Relaxed structures from a DFT study of C on Al's site next to Hf on Al's site in Al2O3 (R-3c)

They can include metastable forms, forms that only their symmetry keeps from distorting, and reference structures, such as a clean host or a free molecule. Many lattices were held, and may come from another functional. Learned potentials proposed many of the starting structures, and made any amorphous part.

A supercell with the defect (74 Al, 1 C, 1 Hf and 114 O atoms, charge +1, net moment 1 μB), relaxed in HSE06:
190
Lattice="4.7596 10.9917 -4.3321 7.1393 -9.6178 -4.3321 -11.8989 -1.374 -4.3321" pbc="T T T"
Al 0.018 -0.001 -11.092
Al 0.02 -2.779 -10.607
Al -2.367 1.407 -10.606
Al 2.391 1.384 -10.592
O -0.912 -4.178 -9.792
O -3.154 -2.959 -9.793
O -0.624 -1.251 -9.793
O -3.368 0.086 -9.793
O -0.689 1.301 -9.792
O 1.661 2.882 -9.752
O -0.912 4.154 -9.753
O -3.096 5.403 -9.754
O -3.12 -5.429 -9.739
O 1.659 -2.882 -9.746
O 4.026 -1.272 -9.74
O 1.498 0.014 -9.739
O 6.207 -0.007 -9.734
O 4.032 1.262 -9.742
O -3.097 2.879 -9.746
Al -4.783 -5.491 -8.906
Al 0.023 -5.522 -8.918
Al 2.383 -1.395 -8.906
Al 7.133 -1.383 -8.903
Al 4.764 2.749 -8.901
Al -4.747 2.763 -8.906
Al 0.007 2.782 -8.918
Al -2.371 6.88 -8.906
Hf -2.382 -1.375 -8.692
Al -4.758 -8.237 -8.414
Al -2.372 -4.247 -8.448
Al 2.385 -4.143 -8.43
Al 4.748 -0.001 -8.414
Al 9.517 0 -8.397
Al -4.875 0.053 -8.448
Al 0.101 0.071 -8.448
Al -2.369 4.138 -8.43
Al 2.39 4.129 -8.418
Al -4.751 8.235 -8.427
O -3.827 -9.616 -7.588
O -1.648 -8.366 -7.576
O -6.414 -8.337 -7.587
O 0.745 -6.785 -7.587
O -4.03 -6.745 -7.573
O -1.435 -5.559 -7.587
O -6.217 -5.471 -7.578
O 3.308 -5.519 -7.597
O 0.749 -4.274 -7.578
O -4.02 -4.207 -7.562
O 5.474 -4.233 -7.582
O -1.564 -2.86 -7.642
O -6.459 -2.637 -7.578
O 3.084 -2.647 -7.578
O 7.85 -2.65 -7.601
O 0.89 -1.376 -7.562
O 5.663 -1.384 -7.587
O 10.444 -1.379 -7.576
O -4.077 -1.339 -7.642
O -6.48 -0.103 -7.587
O 3.093 -0.117 -7.572
O 7.859 -0.114 -7.576
O -1.504 0.076 -7.641
O -4.016 1.46 -7.562
O 0.768 1.538 -7.587
O 5.478 1.496 -7.589
O 10.247 1.492 -7.575
O -6.209 2.738 -7.573
O -1.438 2.787 -7.578
O 3.305 2.757 -7.576
O 8.056 2.767 -7.601
O -4.013 3.995 -7.578
O 0.739 4.039 -7.587
O 5.49 4.015 -7.581
O -6.396 5.599 -7.587
O -1.639 5.625 -7.597
O 3.115 5.613 -7.567
O -3.835 6.859 -7.582
O 0.937 6.898 -7.6
O -6.394 8.125 -7.601
O -1.67 8.134 -7.568
O -4.031 9.723 -7.581
Al -0.022 -2.807 -6.767
Al 9.506 -2.765 -6.76
Al -4.802 -2.702 -6.766
Al -2.322 1.385 -6.766
Al 7.128 1.391 -6.76
Al -2.375 -6.884 -6.733
Al 2.386 -6.885 -6.745
Al -7.132 -6.85 -6.743
Al 4.735 -2.75 -6.743
Al -7.158 1.375 -6.733
Al 2.386 1.387 -6.733
Al -4.749 5.477 -6.743
Al 0.006 5.51 -6.745
Al 4.765 5.483 -6.721
Al -2.396 9.616 -6.721
Al -4.736 -5.472 -6.261
Al 0.006 -5.518 -6.261
Al 4.753 -5.489 -6.256
Al -7.165 -1.371 -6.261
Al 2.343 -1.364 -6.261
Al 7.1 -1.378 -6.274
Al -9.52 2.731 -6.259
Al -4.754 2.713 -6.261
Al 0.012 2.766 -6.26
Al 4.742 2.754 -6.259
Al -2.387 6.862 -6.256
Al 7.145 6.869 -6.256
Al 2.371 -9.628 -6.227
Al 2.389 6.869 -6.227
C -2.382 -1.374 -5.6
O 6.353 0.128 -5.46
O 4.025 -9.732 -5.399
O 1.652 -8.131 -5.422
O 6.406 -8.123 -5.402
O -0.917 -6.87 -5.406
O 3.835 -6.871 -5.431
O -3.087 -5.566 -5.415
O 1.652 -5.604 -5.416
O 6.401 -5.602 -5.408
O -5.413 -3.956 -5.405
O -0.717 -4.009 -5.389
O 4.004 -4.008 -5.422
O -8.063 -2.753 -5.416
O 1.369 -2.708 -5.405
O 6.19 -2.747 -5.413
O -10.251 -1.49 -5.422
O -5.496 -1.499 -5.39
O 3.994 -1.492 -5.421
O -7.875 0.104 -5.406
O 1.601 0.11 -5.415
O -5.659 1.332 -5.415
O -10.445 1.37 -5.41
O -0.933 1.384 -5.389
O 3.809 1.373 -5.42
O -3.103 2.541 -5.405
O -7.856 2.613 -5.421
O 1.645 2.643 -5.407
O 6.374 2.666 -5.407
O -5.468 4.206 -5.421
O -0.736 4.234 -5.416
O 4.026 4.236 -5.41
O -3.294 5.473 -5.422
O 1.451 5.498 -5.422
O 6.224 5.498 -5.408
O -0.731 6.758 -5.431
O 4.037 6.754 -5.402
O 1.652 8.353 -5.399
O 6.408 8.355 -5.431
O 3.836 9.621 -5.4
O -3.122 -2.527 -5.343
O -1.015 -1.438 -5.342
O -3.011 -0.157 -5.342
Al 4.752 -8.237 -4.571
Al 2.363 -4.118 -4.574
Al -9.524 -0.007 -4.569
Al 4.722 -0.009 -4.586
Al -2.379 4.106 -4.574
Al 2.373 4.127 -4.569
Al 4.766 8.244 -4.571
Al -2.339 -4.128 -4.53
Al -4.788 -0.035 -4.53
Al -0.019 0.039 -4.53
Al 2.378 -6.857 -4.095
Al 4.736 -2.745 -4.098
Al -7.142 1.358 -4.086
Al 2.364 1.381 -4.086
Al -0.015 5.489 -4.095
Al 4.762 5.488 -4.082
Al 0.001 -2.79 -4.031
Al -4.8 -2.731 -4.031
Al -2.348 1.397 -4.03
O 3.113 -5.375 -3.25
O 3.082 -2.857 -3.265
O 0.693 -1.262 -3.268
O 3.268 -0.004 -3.255
O -4.017 1.233 -3.268
O 3.101 5.371 -3.257
O 0.926 -4.139 -3.236
O -1.636 -2.863 -3.206
O -4.045 -1.276 -3.205
O -6.219 -0.011 -3.236
O -1.466 0.016 -3.205
O 0.717 1.267 -3.235
O -1.643 2.872 -3.237
O 3.095 2.859 -3.244
O 0.914 4.122 -3.249
Al -2.382 -1.375 -2.358
Al 2.36 -1.375 -2.413
Al 0.004 2.76 -2.389
Al -0.008 0.01 -1.895
